Formula  Symmetry  Method  Result
HgCa$_3$Ge  P4/nmm  DFT-r2SCAN  V/N 29.1 Å³/atom
Al$_4$RuMoLi$_2$  P4/mmm  DFT-r2SCAN  E$_f$ -0.29 eV per atom